Computed values

- the gas-phase protolysis MoOCl3 + HCOOH → MoO(HCOO)Cl2 + HCl: ωB97M-V//ωB97X-D3(BJ) Eckart κ(T) for the highest transition state at T = 100 °C 1, Eckart κ(T) for the highest transition state at T = 200 °C 1, Eckart κ(T) for the highest transition state at T = 300 °C 1, Eckart κ(T) for the highest transition state at T = 400 °C 1
- reaction AlH(acac)* → Al(acac)* + H* on Al-terminated NiAl(100), acac: acetylacetonate: rev-vdW-DF2 (remark: this method puts whole depositions too far uphill) reaction energy with each species adsorbed separately 0.25 eV
- amorphous ternary oxide containing indium and gallium in a mole ratio of 1 to 2, In atom (bonded to 6 O at 2.14 to 2.42 Å), no defects, quench #8: DFT-r2SCAN (remark: such values missed their lab check, which had only other elements; a learned potential made the glass; the sign means little, as η is near 1) C_Q(¹¹⁵In) -169 MHz, η$_{Q}$ 0.95
- boron nitride (BN) in F$\bar{4}$3m, Ni$_\text{B}$ defect, charge +1, spin 1, about Cs symmetry, nucleus: B with 4 N at 1.55 to 1.56 Å, 2.63 Å from the atom with the most spin, mean of 3 alike: r2SCAN on HSE06 geometries (remark: in a test radical the isotropic part was over 25% off the all-electron value) ¹¹B Fermi contact term A$_{iso}$ 2.19 MHz, axial part b of the boron-11 hyperfine tensor (where A∥ = a + 2b) 0.98 MHz
- a 6-atom In cluster on bare rutile TiO2(110), lowest form found, unreacted with the surface: rev-vdW-DF2 (remark: the same calculation in r2SCAN+rVV10 missed its lab check; a larger cell may hold a lower, longer shape; a cluster fell apart in this method; depends on the slab's thickness; the flat form isn't level) island binding energy per atom with respect to well-separated adatoms (> 0 if bound) -0.53 eV, E$_{detach}$ (one atom to an isolated adatom) -0.85 eV, mean adsorption energy per atom relative to free atoms (positive = exothermic) 2.15 eV
- 4H-carborundum, F$_\text{i}$-Cl$_\text{C}$, at a hexagonal (h) C lattice site, total spin moment 0 μB in the 0 charge state and 1 μB in the -1 charge state, a metastable rather than ground state in the 0 charge state: DD-r2SCAN (remark: a lower electronic state was found; the carrier changes its orbital on the way; from an extrapolated curve; such barriers missed their lab check, and real ones can be far lower) classical barrier for electron capture at charge state 0 (configuration-coordinate diagram) 0.00 eV
- Ge$_{4}$Se$_{3}$S in P$\bar{1}$, Cd$_\text{Ge}$ defect, ordered alloy, Wyckoff 2i, site coordination 1 S + 2 Se, d$_{avg}$ = 2.53 Å: DFT-HSE06 shortest Cd–S bond length, q = 0 2.55 angstrom, magnitude of the Cd displacement from its lattice site for defect charge 0 0.08 angstrom, shortest Cd–S bond length, q = -2 2.72 angstrom, magnitude of the Cd displacement from its lattice site for defect charge -2 0.31 angstrom
- polar orthorhombic (Pca21) Hf$_{0.5}$Zr$_{0.5}$O$_{2}$ with Er on 6.25% of the cation sites and compensating vacancies on 1.56% of the O sites, (111)-oriented film at -2% epitaxial strain, biaxial, one Hf$_{15}$Zr$_{15}$Er$_{2}$O$_{63}$ special quasirandom structure, uniform switching in which polar layers become spacers and vice versa: r2SCAN+rVV10 (remark: not checked against measurements) energy barrier for polarization reversal 44.7 meV per formula unit, energy of the switched state relative to the initial state, with the dopant sites unchanged 18.0 meV per formula unit, P$_{s}$ = ΔP/2 along the c axis 52.9 μC cm⁻², spontaneous polarization P$_{s}$ perpendicular to the film plane 31.5 μC cm⁻²
- elementary step CCCH$_{2}$CH$_{2}$CHO* + O* → CCCH$_{2}$CH$_{2}$CO* + OH* on Ir(100): harmonic transition-state theory on r2SCAN+rVV10//rev-vdW-DF2 (remark: the same calculation in rev-vdW-DF2 missed its lab check on barriers) log10(k$_{f}$/s⁻¹) at 200 °C, per site at unit coverages 6.7, log10(k$_{f}$/s⁻¹) at 300 °C, per site at unit coverages 7.8, log10(k$_{f}$/s⁻¹) at 400 °C, per site at unit coverages 8.6, log₁₀(k_−1/s⁻¹), reverse step, per site with θ = 1 for each reacting adsorbate, T = 300 °C 0.9
- Si2N2O in Cmc21, C on N's site next to N on O's site, in its lowest form at each charge: DFT-r2SCAN (remark: the supercell may bias an open shell's anisotropy; not checked against measurements) lowest principal value of the force dipole tensor at defect charge q = -1, Fermi level at the top of the valence band (positive when it dilates the crystal) 5.9 eV, P$_{2}$ (principal elastic dipole components ordered P$_{1}$ ≤ P$_{2}$ ≤ P$_{3}$, positive = expansive), q = -1, E$_{F}$ = E$_{VBM}$ 9.1 eV, maximum principal elastic dipole, charge -1, E$_{F}$ − E$_{VBM}$ = 0 (positive for expansion) 11.1 eV
- amorphous ternary oxide containing indium and zinc in a mole ratio of 2 to 1, In atom (bonded to 5 O at 2.12 to 2.25 Å), no defects, quench #4: HSE06 on r2SCAN geometries (remark: such values missed their lab check, which had only other elements; a learned potential made the glass) C_Q(¹¹⁵In) 201 MHz
- Pt in Fm-3m, In on Pt's site next to a vacancy of Pt, in the lowest form on its migration path: RPBE (remark: the same calculation in PBEsol missed its lab check) lowest principal value of the force dipole tensor (positive when it dilates the crystal) -5.2 eV, intermediate eigenvalue of the elastic dipole tensor (positive for lattice expansion) -3.4 eV, P$_{1}$ (elastic dipole principal values ordered P$_{1}$ ≥ P$_{2}$ ≥ P$_{3}$, positive for dilatation of the crystal) -2.9 eV
- orthorhombic (Pca2_1) Hf$_{0.5}$Zr$_{0.5}$O$_{2}$(001) ferroelectric capacitor with Ta-terminated TaN(111) electrodes at zero bias, single-domain ordered alloy with 8 cation layers, abrupt contacts to rock-salt TaN strained to the film's lattice, zero of polarization at cubic fluorite, polarized toward the top contact, where 1/2 O is added per outermost cation: RPBE on r2SCAN+rVV10 geometries (remark: not checked against measurements; an electrode reconstructed; an electrode reconstructed in the reference capacitor) change in electron barrier height at the top interface relative to the stoichiometric interface -0.68 eV
- Rh(PF3) adsorbed on Si-terminated MnP-type RhSi(011) (axes b < a < c) precovered with 12.6 Si per nm², 1.58 nm² cell: RPBE//rev-vdW-DF2 (remark: the same calculation in rev-vdW-DF2 missed its lab check on clean surfaces; the search may have missed a lower arrangement of the layer) ΔE$_{form}$ (ref. Rh(s), HF(g), PH$_{3}$(g), H$_{2}$(g)) -3.08 eV, change in adsorbate binding energy from the clean surface (positive = weakened, negative = strengthened) -1.27 eV
- amorphous ternary oxide containing indium and gallium in a mole ratio of 1 to 5, O atom (neighbours Ga at 1.83 Å (which has 4 O), Ga at 1.86 Å (4 O), In at 2.07 Å (5 O)), quenched, defect-free, sample ID 6, 1 eV broadening applied, energy calibrant: measured ZnO peak: r2SCAN with a full core hole (remark: such values missed their lab check; a learned potential made the glass) E$_{onset}$ (O K-edge, σ = 0.25 Mb) 532.77 eV, intensity-weighted mean energy of the O K-edge absorption (528–548 eV) 538.71 eV, position of the 1st of 4 absorption peaks at the O K edge 534.8 eV, O K-edge absorption peak energy (2nd of 4 peaks) 537.6 eV, O K-edge photoabsorption peak location (no. 3 of 4) 540.3 eV, energy of the 4th of 4 peaks in the oxygen K-edge X-ray absorption spectrum 544.2 eV
- rutile-type TiO$_{2}$–ZrO$_{2}$ superlattice with (101) interfaces, 1 then 3 cation planes per repeat, zero-stress cell, Pc (No. 7): r2SCAN+rVV10 (remark: not checked against measurements) oxygen character of the valence-band-edge states 0.99, fractional contribution of titanium to the conduction band edge 0.85, fractional contribution of oxygen to the conduction band edge 0.08, fractional contribution of zirconium to the conduction band edge 0.07
- m-hafnium(IV) oxide, Ag$_\text{Hf}$ defect, charge +2, spin 1/2, about C1 symmetry, nucleus: Hf with 7 O at 2.01 to 2.28 Å, 2.2 Å from the atom with the most spin, mean of 2 alike: r2SCAN on HSE06 geometries spin-up minus spin-down electron count in the atom's Voronoi cell -0.010 electrons
- Cu(acac)2 adsorbed on Al-terminated θ-CuAl2(001) precovered with 3.8 CH3 per nm², 1.83 nm² cell, acac: acetylacetonate: rev-vdW-DF2 (remark: this method missed its lab check on clean surfaces; the surface itself rearranges; an adsorbed state may be short-lived; it may split as it lands; the search may have missed a lower arrangement of the layer; the clean surface was searched harder than the layer) change in adsorbate binding energy from the clean surface (positive = weakened, negative = strengthened) 0.13 eV
- amorphous ternary oxide containing indium and gallium in a mole ratio of 1 to 1, In atom (neighbours O at 2.11, 2.13, 2.13, 2.18, 2.31 and 2.35 Å; nearest metal Ga at 3.09 Å), no defects, quench #6: HSE06 ΔSCF on r2SCAN geometries (remark: not checked against measurements; a learned potential made the glass) In 3d XPS binding energy shift vs. the mean over In atoms in the defect-free film -0.34 eV
- P diffusion toward the bulk at the Rh(111) surface, 1.8 P·nm⁻², most stable surface site → most stable 2.15–4.3 Å subsurface site: rev-vdW-DF2 + harmonic transition-state theory (remark: not checked against measurements; the saddle leads to a state with a displaced host atom) log10 of the rate coefficient in 1/s at 200 °C -28.4, log10 of the rate coefficient in 1/s at 300 °C -21.3, log10 of the rate coefficient in 1/s at 400 °C -16.2
- a-HfOF$_{2}$, reaction Hf* + F* + HCOOH(g) → Hf(HCOO)* + HF(g) at a top Hf atom (originally bonded to 6 F), 1.39 nm² supercell: ωB97M-V//r2SCAN+rVV10 (remark: not checked against measurements; one site of one small amorphous model) energy of reaction for ligand uptake -0.39 eV
- single C atom inserted into amorphous Ta$_{50}$Si$_{20}$N$_{30}$, in one cell, at the highest saddle of the easiest endless path, with nearby atoms Si 1.91, Ta 2.11, Ta 2.15, Ta 2.33, Ta 2.53 Å away, without zero-point energy: PBEsol on rescaled r2SCAN geometries (remark: not checked against measurements; a cell of the glass isn't fully settled; the settled glass's own saddles weren't calculated, which makes the barrier unsure; for H in metallic glasses such barriers are mostly above the measured ones; a learned potential made the glass) activation energy of permeation per atom, from diamond 2.19 eV
- antipolar orthorhombic (Pbca) ZrO2 with Ca on 3.12% of the cation sites and Nb on 6.25% of the cation sites, stress-free, one quasi-random Zr29Nb2CaO64 cell: r2SCAN+rVV10 (remark: not checked against measurements) calculated electronic band gap (counting any defect levels) 3.61 eV
- amorphous In-Ga-Zn-O (In:Ga:Zn = 3:1:2), Zn atom (bonded to 5 O and 1 H; to 5 O without the defect; 1.81 Å from the defect) at an O vacancy with one H 2.3 Å away (charge -1; as H on metal; the missing O was bonded to 3 In and 1 Ga; the metals nearest to the vacant site are Ga at 1.8 Å, In at 2.1 Å, In at 2.3 Å, In at 2.7 Å and Zn at 3.0 Å): LAK on r2SCAN geometries (remark: such values missed their lab check; a learned potential made the glass; the structure isn't a minimum in HSE06; it may ionize in a larger cell; metals trap two of the electrons, and in HSE06 such forms are almost never as stable as charge +1) nuclear quadrupole coupling constant C_Q of ⁶⁷Zn -16.2 MHz
- luzonite Ga$_{3}$AlAs$_{4}$ in P$\bar{4}$3m, Ca$_\text{Ga}$ defect, ordered phase of the alloy: DFT-r2SCAN number of unpaired electrons (q = 0) 1, number of unpaired electrons (q = -1) 0.0, local magnetic moment on the Ca atom in charge state 0, within its PAW sphere 0.03 μB
- elemental silicon (Si), Se$_\text{Si}$ defect, neutral defects at 1e20 cm⁻³: r2SCAN + T-matrix and Boltzmann transport (remark: this method missed its lab check; rough, as its electronic state depends on the k-points; sensitive to a small gap between the defect's levels) mean phonon-defect scattering rate at 1 THz (force-constant perturbation only) 0.35 ns⁻¹, mean phonon-defect scattering rate at 1.5 THz (force-constant perturbation only) 2.1 ns⁻¹, mean phonon-defect scattering rate at 2 THz (force-constant perturbation only) 8.3 ns⁻¹, mean phonon-defect scattering rate at 3 THz (force-constant perturbation only) 120 ns⁻¹, mean phonon-defect scattering rate at 4 THz (force-constant perturbation only) 130 ns⁻¹, mean phonon-defect scattering rate at 6 THz (force-constant perturbation only) 84 ns⁻¹
- TiSi in Pnma, Ge migration by the vacancy mechanism, on Si's site, paired with a vacancy of Si, axes b < c < a: DFT-r2SCAN net Bader charge of the Ge atom in the transition state -1.27 e, Ge magnetic moment at the saddle point 0 μB, relaxation volume at the saddle point 6.9 Å^3, minimum Ge-Si distance at the transition state 2.42 angstrom, minimum Ge-Ti distance at the transition state 2.54 angstrom
- N3≡Ga• + NH$_{2}$ near the polar-face Si$_{3}$N$_{4}$/Al$_{0.25}$Ga$_{0.75}$N interface, in the Al$_{0.25}$Ga$_{0.75}$N layer, 0.6 Å from its metal-polar (0001) boundary with Si$_{3}$N$_{4}$ (interface 1): DFT-HSE06 (remark: one site in one model; the site was built around H, so may be tight; a lower structure may be missing; the passivant also bonds to other atoms; its depth differs with its charge; not checked against measurements) free-radical NH$_{2}$ binding energy (positive for binding), total charge 0 unchanged 4.57 eV, binding energy (positive if bound) relative to a free NH$_{2}$ radical, Fermi level at mid-gap of Al$_{0.25}$Ga$_{0.75}$N 3.54 eV
- the first intermediate in the aqueous cleavage of the Si-O bond of Si(NH2)2(OH)-OSiH3 (a cluster model of silicon oxynitride) by HO2⁻ (keeping its O-O bond), 3 further explicit waters, etchant at 1 mol/L, associative path; at this point: adduct: ωB97M-V/SMD//B3LYP-D4 Wiberg bond index (WBI) for the Si-O bond to the departing group 0.49, IAO net charge q(Si) of the central atom 1.79 e, IAO charge on the leaving O -1.02 e
- complex of one oxygen vacancy and 2 hydrogen atoms near the m-HfO$_{2}$(001)/a-SiO$_{2}$ interface, distance to interface 1 = 0.2 Å, in m-HfO$_{2}$: HISS (remark: one site in one model; the passivant doesn't stay bonded at the defect; the defect moves or rebonds away from this site; a nearby site is lower; a lower state of another sort isn't counted; includes a wider rearrangement of the stack; the same calculation in HSE06 missed its lab check) defect level (+4/+2) measured from the valence band edge of monoclinic HfO$_{2}$ 3.89 eV
- shorted parallel-plate capacitor made of (0001)-oriented WZ Ga$_{0.67}$Sc$_{0.33}$N and (111)-oriented, hafnium-terminated HfN electrodes, thickness: 8 cation planes, alloy ordering: zigzag chains of the minority cation, electrodes: B1 HfN strained to the film, domain state: single: r2SCAN+rVV10 (remark: the same calculation in HSE06 missed its lab check; an interface reacted; sensitive to the k-mesh) Φ$_{n}$ (P pointing away from the interface) 1.40 eV, n-type Schottky barrier with polarisation pointing towards the interface 1.11 eV, Schottky barrier for holes Φ$_{Bp}$ (P away from the contact) 2.04 eV, Schottky barrier for holes Φ$_{Bp}$ (P toward the contact) 2.32 eV
- IGZO (ZnInGaO$_{4}$) in R3m, Hf$_\text{In}$ defect, ordered host, defect in charge state +1: HSE06 (partly with r2SCAN force constants) + T-matrix (remark: not checked against measurements; the defect's scattering is probably a little low; a charged defect's resonance can depend on the cell's size; the real, disordered material conducts heat much less well) lowest resonance frequency of phonon scattering from scattering phase shifts, sharp and broad resonances alike 1.5 THz